r2SCAN + transition-state theory with a kT/h prefactor predicts that a Si dangling bond (backed by two Si and one Ge, a centre of the Pb family) near the interface of SiO2 on Si0.75Ge0.25(001) strained to Si (0.9 Å into the Si0.75Ge0.25 from interface 1, total charge +1, reaction: Si-H + H on an anion → bare Si + H2) (remark: one path at one site in one model; a lower spin state wasn't relaxed; the same calculation in HSE06 missed its lab check) has a log10 kr (s⁻¹, ZPE-corrected, T = 125 °C) of 8.4 and a log10 kr (s⁻¹, ZPE-corrected, T = 400 °C) of 10.5.